Computed values

tetragonal Ga2TeSe2 [I41md]
functional: r2SCAN+rVV10
E_f: -0.6 eV atom⁻¹

hexagonal TiCrAs [P-62m]
functional: r2SCAN
E_f: -0.6 eV atom⁻¹

SrxBa1−xBi2Ta2O9 (x = 0.5) [I4/mmm], chemically disordered alloy
functional: r2SCAN
remark: The cell didn't keep the structure that is given, since the atoms of one kind of site moved 0.47 Å together, so its values are those of a distorted form
E_f: -2.6 eV atom⁻¹

WxZr1−xS2 (x = 0.65) [R3m], chemically disordered alloy
functional: r2SCAN+rVV10
E_f: -1.1 eV atom⁻¹

monoclinic FeNb2Se6 [C2/m]
functional: r2SCAN+rVV10
E_f: -0.7 eV atom⁻¹

trigonal TaNbC [P3m1]
functional: r2SCAN
E_f: -0.6 eV atom⁻¹

Ni0.75Fe2.25Ge [Pm-3m], chemically disordered alloy
functional: r2SCAN
E_f: -0.1 eV atom⁻¹

In0.633Sc0.367N [P63mc], random alloy
functional: r2SCAN
E_f: -0.8 eV atom⁻¹

SrMo2(PO4)3 [R-3c]
functional: r2SCAN
E_f: -2.4 eV atom⁻¹

cubic ordered GaAs0.25P0.75 [P-43m]
functional: r2SCAN
E_f: -0.5 eV atom⁻¹

Gd0.667Y2.333GaO6 [Cmc21], chemically disordered alloy
functional: r2SCAN
E_f: -3.4 eV atom⁻¹

monoclinic ordered CuInTe1.5S0.5 [C2]
functional: r2SCAN+rVV10
E_f: -0.4 eV atom⁻¹